Calculated properties

| Formula | Symmetry | Case | Method | Remark | top zone-centre optical mode [cm⁻¹] |
|---|---|---|---|---|---|
| HgZn4SeTe4 | Cm | -0.75% biaxial strain in the (001) plane | DFT-PBEsol | without LO-TO splitting | 210 |